Simulation summary

(100) Rh3Co2Al5 surface (C2/m), 6.0 Å film by r²SCAN -> density of states within about 0.2 eV of the Fermi energy 0.548 states/eV per atom